DFT results

According to transition-state theory on optB88-vdW//r2SCAN+rVV10, the reaction O-H* + LaCp3 → O-La(C5H5)2* + CpH (LaCp3 = tris(cyclopentadienyl)lanthanum) on amorphous SiO$_{2}$ with 4.1×10¹⁴ OH/cm² (10 Pa gas pressure, 1.45 nm² cell) (remark: not checked against measurements; one patch of a glass that a learned potential made; the slab has a lower form) has a Arrhenius activation energy of desorption of the gaseous product (250 °C) of 0.62 eV and a log10 of the rate constant of desorption of the gaseous product in s⁻¹ (250 °C) of 10.7.
At the HSE06 level, an Al$_\text{Ti}$ center in tetragonal SrTiO$_{3}$ in I4/mcm (charge 0, spin 1/2, about C1 symmetry, nucleus: O with 1 Al at 1.92 Å, 1 Ti at 2.16 Å and 3 Sr at 2.75 to 2.81 Å, with the most spin) (remark: this charge is never the stable one; some of the distortion may be the host's own) shows a principal ¹⁷O hyperfine value (smallest in size) of 67.8 MHz, a principal ¹⁷O hyperfine value (middle in size) of 68.0 MHz, a principal ¹⁷O hyperfine value (largest in size) of -257 MHz and a core-polarization part of the isotropic ¹⁷O hyperfine coupling of 92.5 MHz.
At the r2SCAN level, an In atom (bonded to 5 O; 3.79 Å from the defect) at interstitial H (charge +1; as a hydroxyl; nearest metals Zn at 2.5 Å, Zn at 2.6 Å, In at 2.7 Å, Zn at 2.9 Å and Zn at 3.0 Å) in a-InGaZnO$_{4}$ cooled at a rate of 3 × 10¹² K/s (remark: such values missed their lab check, which had only other elements; a learned potential made the glass) shows a quadrupole coupling C_Q of ¹¹⁵In of -147 MHz and a field-gradient asymmetry η of 0.74.
According to transition-state theory on r2SCAN+rVV10, H2 adsorbed on Si(100)-(2×1), with one H on each dimer atom, carrying the product of Si-H* + RuCpEt(CO)2 → Si-RuEt(CO)2* + CpH (1.18 nm² cell) (remark: not checked against measurements; includes a rearrangement of the surface) has a Arrhenius activation energy of molecular desorption (250 °C) of 0.73 eV, a log10 of the prefactor of molecular desorption in s⁻¹ (250 °C) of 15.3, a log10 of the rate constant of molecular desorption in s⁻¹ (150 °C) of 6.6, a log10 of the rate constant of molecular desorption in s⁻¹ (250 °C) of 8.3, a log10 of the rate constant of molecular desorption in s⁻¹ (350 °C) of 9.4 and a log10 of the rate constant of molecular desorption in s⁻¹ (450 °C) of 10.2.
According to DD-PBE0 on HSE06 geometries, Si on Al's site next to a vacancy of Al in α-Al2O3 in R-3c (charge +1, spin 3/2, about C3 symmetry, nucleus: Si with 6 O at 1.77 to 1.87 Å, part of the defect, 3.8 Å from the atom with the most spin) (remark: the ground state is unsure) has a net spin on the atom (in its Voronoi cell) of 0.000 electrons.
According to HSE06 ΔSCF on r2SCAN geometries, a Zn atom (neighbours O at 1.93, 1.95 and 2.06 Å; H at 1.71 Å; nearest metal Zn at 2.97 Å; 1.71 Å from the defect) at an O vacancy holding one H (charge -1; as H on metal; the missing O was bonded to 1 In and 3 Zn; nearest metals Zn at 1.8 Å, Zn at 2.1 Å, In at 2.2 Å, Zn at 2.4 Å and Zn at 3.3 Å) in amorphous In-Zn-O with In:Zn = 1:1 (remark: not checked against measurements; a learned potential made the glass; it may ionize in a larger cell; metals trap two of the electrons, and in HSE06 such forms are almost never as stable as charge +1; without the cell's charged background, about 0.2 eV higher per unit of positive charge) has a core-level Zn 2p binding-energy shift (relative to its element's mean in the defect-free film) of 0.28 eV.
According to HSE06, a Te$_\text{O}$ center in monoclinic HfO$_{2}$ in P2$_{1}$/c (O site, CN = 3 (Hf), d$_{avg}$ = 2.08 Å, M = 0 μB (q = 0), 1 μB (q = -1)) (remark: the host also self-traps holes; such values missed their lab check) has an emission width at 0 K (hole capture at charge -1) of 0.49 eV.
According to optB88-vdW//r2SCAN+rVV10, the reaction HfCl4 → HfCl3* + Cl* at a full inhibitor layer of aniline (bound by aniline → C6H6N* + H*; 2.7 per nm²), less one molecule per cell, on bare NiSi(010), in the setting Pnma, whose b is the shortest axis (1.13 nm² cell) (remark: not checked against measurements; other bonds change too; the slab has a lower form) has a transition-state energy (relative to the separated reactants) of -1.07 eV, an activation barrier (from the adsorbed state) of 0.29 eV, a shift of the transition-state energy by the inhibitor (inhibited less uninhibited surface, each at its best site) of 0.19 eV and a reaction energy (from the separated reactants to the adsorbed products) of -1.03 eV.